First-principles data

Calculations on an In atom (bonded to 6 O; 2.87 Å from the defect) at interstitial H (charge -1; as a hydroxyl; nearest metals Zn at 2.3 Å, In at 2.5 Å, In at 2.7 Å, In at 2.8 Å and In at 2.9 Å) in amorphous In-Zn-O with In:Zn = 2:1 with DFT-r2SCAN (remark: such values missed their lab check, which had only other elements; a learned potential made the glass; it may ionize in a larger cell; metals trap two of the electrons, and in HSE06 such forms are almost never as stable as charge +1) yield a ¹¹⁵In NQCC (C_Q) of -153 MHz and an EFG asymmetry parameter η of 0.18.
Calculations on a free-standing (110) film of 8 cation layers cut from monoclinic (P21/c) Hf0.5Zr0.5O2 (Hf and Zr in alternate planes, with 3 × (O added as a peroxide) on each face per 38 Å² cell) with r²SCAN+rVV10 (remark: not checked against measurements) yield an avg. bond length (cation layer no. 7 from the higher-vacuum-level surface) of 2.161 Å and an avg. bond length (cation layer no. 8 from the higher-vacuum-level surface) of 2.100 Å.
Calculations on germanium at the aluminum position (GeAl) in aluminium antimonide (AlSb) (charge -1, Ge relaxed off the site, like an interstitial beside a vacancy, no free-carrier scattering, 1e20 defects/cm³) with r²SCAN + T-matrix and Boltzmann transport (remark: this method missed its lab check on dopants that give free carriers) yield an average defect scattering rate of 0.5 THz phonons from mass contrast alone of 0.0099 ns⁻¹, an average defect scattering rate of 1 THz phonons from mass contrast alone of 0.23 ns⁻¹, an average defect scattering rate of 1.5 THz phonons from mass contrast alone of 3.4 ns⁻¹, an average defect scattering rate of 2 THz phonons from mass contrast alone of 12 ns⁻¹ and an average defect scattering rate of 3 THz phonons from mass contrast alone of 7.0 ns⁻¹.
Calculations on Au 5-atom cluster supported on TiN(111) with a complete F layer occupying the next layer of N sites (lowest form found, unreacted with the surface) with r²SCAN+rVV10 (remark: this method missed its lab check; a larger cell may hold a lower, longer shape; an idealized termination) yield an E$_{form}$ per atom (vs. bulk metal) of 1.74 eV and an E$_{b}$/n relative to isolated gas-phase atoms (positive = bound) of 2.08 eV.
With DFT-r2SCAN, we obtain for a Ga atom (bonded to 4 O; 3.84 Å from the defect) at interstitial H (charge -1; as a hydroxyl; nearest metals Zn at 2.4 Å, Zn at 2.5 Å, Zn at 2.5 Å, Ga at 2.5 Å and Zn at 2.9 Å) in In-Ga-Zn oxide (amorphous, 1:1:2 metal atomic ratio) (remark: such values missed their lab check; a learned potential made the glass; it may ionize in a larger cell; metals trap two of the electrons, and in HSE06 such forms are almost never as stable as charge +1) a ⁷¹Ga quadrupole coupling C_Q (eQV_zz/h) of -7.8 MHz and an EFG asymmetry parameter η of 0.21.
With DFT-r2SCAN, we obtain for a-In-La-O (In:La = 5:1) containing an H_i defect (charge +1, as a hydroxyl whose O is bonded to In at 2.15 Å, In at 2.34 Å, La at 2.80 Å, La at 2.94 Å, with the next O 1.64 Å from H) (remark: a learned potential made the glass; this method's wavenumbers just missed their lab check) a harmonic O–H bond-stretching wavenumber of 2991 1/cm, an O-H bond length of 1.002 Å and a QTAIM charge of H of 0.61 e.
With DFT-r2SCAN, we obtain for vacancy-assisted tungsten migration in iridium monosilicide (IrSi) (space group No. 62) (on Ir's site, paired with a vacancy of Ir, axes b < a < c) (remark: this method missed its lab check; a lower path may be missing) a Q at fixed vacancy concentration of 2.95 eV.
Calculations on an O atom (bonded to 4 Ga; 3.65 Å from the defect) at interstitial H (charge +1; as a hydroxyl; nearest metals Ga at 2.3 Å, Ga at 2.8 Å, Ga at 2.9 Å, Zn at 2.9 Å and Ga at 3.1 Å) in amorphous Ga-Zn-O with Ga:Zn = 5:1 with DFT-r2SCAN (remark: not checked against measurements; a learned potential made the glass; without the cell's charged background, about 0.2 eV higher per unit of positive charge; with the core hole its sign may differ) yield an initial-state contribution to the O 1s binding energy shift from the average over O atoms in the defect-free film of 0.07 eV and a defect-induced initial-state shift in the O 1s binding energy of the same atom of 0.05 eV.
With HSE06 at r²SCAN's lattice, we obtain for the phosphorus–vacancy complex (PTe–VTe) in cadmium(II) telluride (CdTe) (charge +1, Cs symmetry, local vibrational mode: the 2nd highest of 4 found about its light atoms) a harmonic mode frequency ω (64-site supercell, Brillouin zone sampled at one point) of 315 1/cm.
With rev-vdW-DF2, we obtain for H$_{2}$ on F-precovered Ir(211) (14.6 F/nm²) (1.09 nm² cell) (remark: the layer has a lower arrangement that the search missed) a hydrogen–hydrogen bond length in the adsorbate of 0.75 Å.
Calculations on the band of the antisymmetric Si-H stretch of SiH3 bonded to Si (4 modes per cell) at the reacting site after the step Si2H6(g) → SiH3* + SiH3* (at two neighbouring top atoms (bare Si and bare Si)) on otherwise H-covered Si(111) (1.2 nm² cell) with rev-vdW-DF2 (remark: the product may have lower forms) yield an intensity-weighted ⟨ν̃_harm⟩ of 2143 1/cm.
Calculations on an O atom (bonded to 3 Al at 1.77 to 2.00 Å; 2.2 Å from the defect's centre; 5.4 Å into the amorphous Al2O3 from the other interface) at an O vacancy (charge +2; 5.1 Å into the amorphous Al2O3 from the interface) in a stack of a-Al$_{2}$O$_{3}$/a-InGaZnO$_{4}$ stack with HSE06 ΔSCF (remark: atoms' shifts narrowly missed their lab check; one small model of the interface; includes a wider rearrangement of the stack) yield an O 1s binding energy shift relative to the average inside the defect-free amorphous Al$_{2}$O$_{3}$ of 1.13 eV.
Calculations on a nitrogen dangling bond with two Ga neighbours and one Al neighbour plus an added F atom, near the interface of SiO$_{2}$ grown on the polar faces of Al$_{0.25}$Ga$_{0.75}$N (1.1 Å into the Al0.25Ga0.75N from interface 2, the N face, (000-1), of Al0.25Ga0.75N against SiO2) with DFT-HSE06 (remark: one site in one model; the passivant doesn't stay bonded at the defect; the defect moves or rebonds away from this site) yield a M$_{tot}$ (spin) for charge state -2 of 0.00 μ_B, a shortest bond length of the F atom, to Si, charge state -2 of 1.743 Å and an atomic charge of F in the intrinsic atomic orbital basis, charge state -2 of -0.53 e.
Calculations on the protonolysis channel of the gas-phase VCl$_{4}$ + (CH$_{3}$)$_{3}$CNH$_{2}$ reaction leading to V((CH$_{3}$)$_{3}$CNH)Cl$_{3}$ + HCl with PW6B95-D3(BJ)//ωB97X-D3(BJ) (remark: the same calculation in ωB97M-V missed its lab check on transition metals' reaction enthalpies) yield an enthalpy change of the reaction at 298 K of -1.5 kJ mol⁻¹.
With HSE06 on r²SCAN+rVV10 geometries, we obtain for polar orthorhombic (Pca21) Hf0.5Zr0.5O2 with Gd on 12.5% of the cation sites and compensating vacancies on 3.12% of the O sites ((001) film at 0% biaxial strain, one quasi-random Hf14Zr14Gd4O62 cell, uniform polarization reversal with oxygen crossing the cation planes, through Pbcm) (remark: not checked against measurements) a ΔE$_{sw}$ (switching barrier) of 190.2 meV per formula unit.
Calculations on the etch step (*N)3Si(NH2) + HCl(g) → (*N)2SiCl(NH2) + *NH (HCl breaking the Si-N back bond) on β-Si3N4(10-10) with 4.5 NH2 and 4.5 NH per nm² (1.32 nm² cell) with transition-state theory on HSE06-D3(BJ)//r²SCAN+rVV10 with a ωB97M-V cluster correction (remark: r2SCAN+rVV10 missed its lab check on barriers; a higher saddle may lie on the way; a proton is already shared or passed in the adsorbed state; the saddle covers only a later part of the step) yield a log10(k/s⁻¹) for barrier crossing from the adsorbed state at 25 °C of -26.1, a log10(k/s⁻¹) for barrier crossing from the adsorbed state at 250 °C of -9.5 and a log10(k/s⁻¹) for barrier crossing from the adsorbed state at 600 °C of -0.6.